We ran r2SCAN+rVV10 with HSE06 band edges on the CuCl(110) (F-43m)/GaP(110) (F-43m) interface (remark: not checked against measurements) and found that its VBO (CuCl relative to GaP) is -0.22 eV and its CBO (CuCl relative to GaP) is -0.06 eV.
When the AgInS2(101) (I-42d)/ZnSnP2(101) (I-42d) interface, coincidence cell 2 is calculated with HSE06 (remark: this method missed its lab check), the VBO (AgInS2 relative to ZnSnP2) is -0.32 eV and the CBO (AgInS2 relative to ZnSnP2) is -0.58 eV.
We ran r2SCAN+rVV10 with HSE06 band edges on the TmNiSb(110) (F-43m)/ZrSe3(001) (P2_1/m) interface (remark: 4f levels left out) and found that its VBO (TmNiSb relative to ZrSe3) is 0.80 eV and its CBO (TmNiSb relative to ZrSe3) is 0.23 eV.
When Fm-3m AgCl(110) on P42/mnm FeF2(110) is calculated with r2SCAN+rVV10 with HSE06 band edges, the VBO (AgCl relative to FeF2) is -0.69 eV and the CBO (AgCl relative to FeF2) is -2.04 eV.